Computed values

1. non-crystalline InGaZnO4, O atom (bonded to 2 Ga and 2 Zn; to 2 Ga and 1 Zn without the defect; 3.80 Å from the defect) at interstitial H (charge +1; as a hydroxyl; nearest metals Zn at 2.3 Å, Zn at 2.6 Å, Zn at 2.6 Å, Zn at 2.7 Å and Ga at 2.8 Å): LAK on r²SCAN geometries (remark: such values missed their lab check; a learned potential made the glass) quadrupole coupling C_Q of ¹⁷O 1.53 MHz
2. amorphous In-Ga-Zn oxide (In:Ga:Zn = 1:1:4), O atom (bonded to 4 Zn; 2.91 Å from the defect) at an O vacancy holding one H (charge -1; as H on metal; the missing O was bonded to 2 Ga and 1 Zn; nearest metals Ga at 1.8 Å, Zn at 1.9 Å, Ga at 2.7 Å, Ga at 3.1 Å and Ga at 3.4 Å): HSE06 on r²SCAN geometries (remark: such values missed their lab check; a learned potential made the glass; it may ionize in a larger cell; metals trap two of the electrons, and in HSE06 such forms are almost never as stable as charge +1) quadrupole coupling C_Q of ¹⁷O -2.29 MHz
3. amorphous oxide with a metal composition of In:Ga:Zn = 3:1:2, O atom (neighbours Zn at 1.90 Å (which has 4 O), In at 2.11 Å (4 O), In at 2.17 Å (6 O), In at 2.29 Å (5 O); 2.57 Å from the defect) at an O vacancy holding two H (charge 0; as two H on metals; the missing O was bonded to 2 In and 1 Ga; nearest metals Ga at 1.8 Å, In at 2.1 Å, In at 2.4 Å, Ga at 3.4 Å and Zn at 3.5 Å): LAK on r²SCAN geometries (remark: such values missed their lab check; a learned potential made the glass) quadrupole coupling C_Q of ¹⁷O 1.50 MHz, field-gradient asymmetry η 0.56
4. amorphous In-Ga-Zn oxide (In:Ga:Zn = 10:1:1), O atom (bonded to 4 In; 3.11 Å from the defect) at an O vacancy holding one H (charge +1; as H on metal; the missing O was bonded to 3 In; nearest metals In at 2.1 Å, In at 2.2 Å, In at 2.3 Å, In at 3.5 Å and In at 3.8 Å): LAK on r²SCAN geometries (remark: such values missed their lab check; a learned potential made the glass) quadrupole coupling C_Q of ¹⁷O 1.19 MHz